ZnP2N4 (space group R-3) by r²SCAN -> E_f -0.6 eV per atom
Lu3NbOs4 (space group Im-3m) by r2SCAN+rVV10 -> E_f -0.3 eV per atom
Ag3Zn2In (space group P-3m1) by r²SCAN -> E_f 0.0 eV per atom
CaMg2(PO4)2 (space group P-3) by r²SCAN -> E_f -2.9 eV per atom
rutile HfO2 by r²SCAN -> E_f -3.8 eV per atom [experiment: HfO2 (phase not stated): formation enthalpy = -1147.7 kJ/mol]
Cs2Ag (space group P21/m) by r²SCAN -> E_f 0.0 eV per atom
half-Heusler ZrPdPb (space group F-43m) by r²SCAN -> E_f -0.6 eV per atom
AgInTe2 (space group I-42d) by HSEsol -> E_f -0.4 eV per atom [experiment: formation enthalpy = -123 kJ/mol]
YZnGa2 (space group Cmcm) by r²SCAN -> E_f -0.6 eV per atom
LaBi2O3Cl3 (space group P4/nmm) by HSE06 -> E_f -1.9 eV per atom
Ag3Sn (space group Pm-3m) by r2SCAN+rVV10 -> E_f 0.0 eV per atom [experiment: Ag3Sn (ε, Pmmn): formation enthalpy = -16.7 kJ/mol (298 K, nominal composition Ag0.744Sn0.256, tin solution calorimetry)]
TiTaO4 (space group C2) by r2SCAN+U -> E_f -3.2 eV per atom
SrAl4C2N2 (space group P42/m) by r²SCAN -> E_f -0.8 eV per atom
WCl2F (space group Cmcm) by r2SCAN+U+rVV10 -> E_f -1.5 eV per atom
ThRu4As10P2 (space group Imm2) by r²SCAN -> E_f -0.6 eV per atom
HfTi2B2C2 (space group R-3m) by r²SCAN -> E_f -1.0 eV per atom
SiO2 (space group Ama2) by r²SCAN -> E_f -3.1 eV per atom [experiment: SiO2 (c II, P3121): formation enthalpy = -3.1463 eV/atom (298.15 K, crystalline form stable below 848 K)]
NaBi2NbO6 (space group Pa-3) by r2SCAN+U -> E_f -2.0 eV per atom
Ni2FeS3 (space group C2221) by r²SCAN -> E_f -0.5 eV per atom
Hf2InB2 (space group P-6m2) by r²SCAN -> E_f -0.8 eV per atom
NaSr2MgRe2O9 (space group P4/mmm) by r²SCAN -> E_f -2.3 eV per atom
Mg3Pb2 (space group R-3c) by r²SCAN -> E_f -0.1 eV per atom
Nb2Si2P5 (space group R3m) by r2SCAN+D4 -> E_f -0.6 eV per atom
AsP (space group Pnma) by r2SCAN+D4 -> E_f 0.0 eV per atom
Si3N4 (space group P2/m) by r²SCAN -> E_f -1.2 eV per atom [experiment: Si3N4 (phase not stated): formation enthalpy = -787.8 kJ/mol (298.15 K)]
La3S4 (space group Cmmm) by r²SCAN -> E_f -2.4 eV per atom [experiment: La3S4 (I-43d): formation enthalpy = -401 kcal/mol, or -2.48 eV/atom (298 K)]
Be4MoO7 (space group P63mc) by r²SCAN -> E_f -2.6 eV per atom
ZrIBr (space group Pnnm), no spin by r²SCAN -> E_f -1.2 eV per atom
PtP2S6 (space group C2) by r2SCAN+rVV10 -> E_f -0.3 eV per atom
HfTa3Nb4 (space group Im-3m) by r²SCAN -> E_f 0.0 eV per atom
rock salt NbC (space group Fm-3m) by r²SCAN -> E_f -0.6 eV per atom [experiment: formation enthalpy = -140.6 kJ/mol (298.15 K)]
Sr2Al (space group C2/m) by r²SCAN -> E_f -0.2 eV per atom